According to HSE06, Sn2Se2S (space group Immm) has a calculated band gap with spin-orbit coupling of 0.00 eV. At the r²SCAN level, Ti$_3$SbN (space group C2/m, No. 12) shows a calculated band gap with spin-orbit coupling of 0.00 eV.